{"formula": "C2Cl4N3P", "sg": "#63", "case": "-3% [001] uniaxial strain", "xc": "mTASK", "direction-averaged hole mass mh (harmonic mean) [m_0]": 2.371}
{"formula": "CS2", "sg": "#62", "xc": "rVV10", "direction-averaged hole mass mh (harmonic mean) [m_0]": 1.504}
{"formula": "Li6MoO6", "sg": "#148", "xc": "LDA", "direction-averaged hole mass mh (harmonic mean) [m_0]": 2.213}
{"formula": "Ag3NaTe4Ti", "sg": "#215", "xc": "TASK", "direction-averaged hole mass mh (harmonic mean) [m_0]": 0.537}